{"compound": "Si (silicon)", "space_group": "Fd-3m", "system": "primary knock-on silicon atom, PKA coordinated by 4 Si, 144-atom supercell, 0 K, recoil direction [-1 -0.52 -0.09], 43° from the direction to a bonded neighbor, impact parameter 1.2 Å with the Si atom 3.7 Å ahead, single trajectory, PKA energy 35.7 eV", "method": "HSE06 on r2SCAN geometries", "remark": "not checked against measurements", "maximum potential energy along the trajectory relative to the perfect crystal [eV]": 26.33}